Computed values

| Crystal | Symmetry | Theory | Remark | E_mix (ref. InVSe2 and InNiSe2, both P-6m2) [meV/atom] |
|---|---|---|---|---|
| NiV2In3Se6 | P-62m, no. 189 | HSE06 | doubtful: the cell and its end members may not have kept one structure | -62.00 |